ZrS2 (zirconium(IV) sulfide) in P2_1/c, no. 14, (001) slab, 15.6 Å thick
functional: HSE06@PBE
EA: 4.00 eV

Si4C3Ge(010) slab in Cm, no. 8, 8.0 Å thick
functional: revPBE
EA: 4.06 eV